Q: What does GGA-PBEsol give for monoclinic ZnNbVO$_{6}$ (#8) (+1% uniaxial strain along [100])?
A: The hole effective mass (harmonic mean over directions) is 1.586 m_e, the elastic strain energy is 0.472 meV/atom and the uniaxial normal stress (compression negative) is 1.294 GPa.

Q: What does r²SCAN give for orthorhombic La$_{2}$Cu$_{2}$Ag (#71)?
A: The E$_{f}$ is -0.19 eV per atom.